Calculated properties

formula, symmetry, system, functional, remark, specific surface energy [J/m2], measured
3C-Ag(311), -, film 8.6 angstroms in thickness, r²SCAN, -, 1.09, Ag (Fm-3m): mean surface energy 1.14 J/m² (crystal-vapor)
ZnGaAsS(11-20), "R3m, No. 160", film 13.7 angstroms in thickness, PET-OMAD-S (machine-learned potential), -, 0.54, -
YGaGe (yttrium gallium germanide), "P3m1, No. 156", "(11-20) slab, film 4.1 angstroms in thickness", HISS, doubtful: it includes the strain energy of another functional's geometry, 1.08, -
V9W intermetallic, "P21/m, No. 11", "(010) slab, film 4.2 angstroms in thickness", r²SCAN, -, 2.78, -
CuGaSn, R-3m, "(10-11) surface, 11.0 Å film", PET-OMAD-S (machine-learned potential), -, 0.85, -
CrAl8, I4/mmm, "(001) surface, 5.9 Å film", HSE, doubtful: it includes the strain energy of another functional's geometry, 1.15, -
TaRuFeAl intermetallic, "F-43m, No. 216", "(110) slab, film 17.0 angstroms in thickness", DFT-LDA, doubtful: it includes the strain energy of another functional's geometry, 3.07, -
ordered Ba0.5Ca0.5As(11-20), "P-6m2, No. 187", film 9.4 angstroms in thickness, r2SCAN+D4, -, 0.85, -
ordered ZrIn0.5Al0.5(100), "I-4m2, No. 119", film 8.3 angstroms in thickness, PET-OMat-S (machine-learned potential), -, 1.43, -
CsAuF6 (cesium gold fluoride), "R-3, No. 148", "(11-20) slab, film 8.0 angstroms in thickness", HSE, -, 0.07, -
IrNiCu2 intermetallic, "P4mm, No. 99", "(110) slab, film 3.7 angstroms in thickness", GGA-PBEsol, -, 2.47, -
PbHfO3 (lead hafnium oxide), "P21/m, No. 11", "(010) slab, film 8.6 angstroms in thickness", r²SCAN, -, 0.87, -
ordered Ga0.75Al0.25P0.5Sb0.5(11-20), "R3m, No. 160", film 6.1 angstroms in thickness, r²SCAN, -, 0.64, -
ZnVO3 (zinc vanadium oxide), "Cmcm, No. 63", "(010) slab, film 15.2 angstroms in thickness", r2SCAN+rVV10, doubtful: it includes the strain energy of another functional's geometry, 0.90, -
Mg2Pt3Pd8, P-1, "(010) surface, 17.7 Å film", HSE, doubtful: it includes the strain energy of another functional's geometry, 1.59, -
Hf2ZnC (hafnium zinc carbide), "Cmcm, No. 63", "(001) slab, film 4.5 angstroms in thickness", PET-MAD-S 1.6 (machine-learned potential), -, 1.86, -
Cu3Au-type Pt3In(111), -, film 11.5 angstroms in thickness, r²SCAN, -, 1.44, -
In2GaP2Sb(010), "Cm, No. 8", film 4.2 angstroms in thickness, HSE12s, doubtful: it includes the strain energy of another functional's geometry, 0.45, -
Nb3WMo6, P21/m, "(010) surface, 6.7 Å film", HSE, doubtful: it includes the strain energy of another functional's geometry, 3.25, -
V2Rh3 intermetallic, "Immm, No. 71", "(010) slab, film 5.4 angstroms in thickness", GGA-PBEsol, doubtful: the cell's symmetry or starting geometry may have kept it from a lower structure, 3.12, -
AuO (gold oxide), "P21/c, No. 14", "(110) slab, film 10.9 angstroms in thickness", WC, doubtful: it includes the strain energy of another functional's geometry, 1.25, -
Cd2HgS2Te(100), "I-4m2, No. 119", film 6.5 angstroms in thickness, HSE, -, 0.28, -
TaTe2Br2(110), "C2/m, No. 12", film 11.1 angstroms in thickness, GGA-PBEsol, -, 0.06, -
Cd2In2O5 (cadmium indium oxide), "R3m, No. 160", "(11-20) slab, film 7.1 angstroms in thickness", r²SCAN, -, 0.93, -